[r²SCAN+rVV10] Bi3SbTe6 (P2_1/m), (10-2)-oriented surface, Te-terminated, with Te and SbTe2 beneath: ESS − EV (filled surface states) = 0.10 eV, isotropic part of the surface stress tensor (positive for tension) = 0.1 N/m
[r²SCAN] Ir7Sc4Si6 (Im-3m), (100)-oriented surface, Si-terminated, with Ir5Si4 beneath: electron work function = 5.00 eV
[r²SCAN with HSE06 band edges] Al14Mg3O24 (Cm), Be substituting for Al, Wyckoff position 2a (0.67, 0, 0.67) (remark: further charges may be stable): 300 K emission peak width (FWHM) for capture of a CBM electron by the 0 charge state = 0.86 eV
[r²SCAN with HSE06 band edges] ErNaS2 (R-3m), P substituting for S: no. of unpaired electrons for defect charge +2 = 1, no. of unpaired electrons for defect charge 0 = 1, no. of unpaired electrons for defect charge -1 = 0.00
[HSE] zinc-blende CdTe (F-43m), P on Te's site next to interstitial H: pairing energy (isolated defects minus complex) for P_Te′ + H_i^{•} → (P_Te-H_i)^{×} = 1.32 eV
[r²SCAN+rVV10 with HSE06 band edges] ZnMoTeO6 (P21212), O vacancy, site 4c at 0.15 0.28 0.57: no. of unpaired electrons for defect charge +2 = 0.00, no. of unpaired electrons for defect charge +1 = 1, no. of unpaired electrons for defect charge 0 = 0.00, no. of unpaired electrons for defect charge -2 = 0.00
[r²SCAN+rVV10] Bi2CaMg2 (P-3m1), (10-10)-oriented surface, terminated by a half-occupied layer of Ca, with MgBi beneath, from the bulk band edges: ionization potential (IP) = 3.21 eV
[r²SCAN+U] CaMnO3 (Pnma), (100)-oriented surface, terminated by 2 O, with Ca beneath, from the bulk band edges: electron affinity χ = 5.37 eV
[r²SCAN] laurite (RuS2), (110)-oriented surface, S-terminated, with Ru2S2 beneath: outward displacement of the outermost S atoms relative to the slab centre = -0.15 angstrom
[r²SCAN] HfxMo1−xO2 (x = 0.75) (P2_1/c), random solid solution: mean abs. μ_spin in Mo spheres = 1.04 μ_B
[r²SCAN] SrIr2P2 (P3221), (10-10) surface, ending in P over IrP: electron work function = 4.50 eV
[HSE] CuxAg1−xAlTe2 (x = 0.375) (I-42d), random solid solution: gap from the valence-band maximum to the conduction-band edge at zone-boundary k = (0.5, 0.5, 0) = 2.49 eV